Ir (space group Fm-3m), cleavage fracture along a (111) sheet of F_i defects, 3.91 F per nm² or 1 per 4 primitive cells of the plane, neutral cell, cut between atomic planes 2.22 Å apart by PBEsol on rescaled r2SCAN geometries (remark: not checked against measurements; may be of another magnetic state) => relaxed ΔW_sep per F atom (bulk-to-surface E_seg, negative if embrittling) -7.06 eV, relative change in relaxed work of separation with respect to the pure crystal -83.6 %, relaxed work of separation W_sep (both surfaces combined) 0.873 J/m^2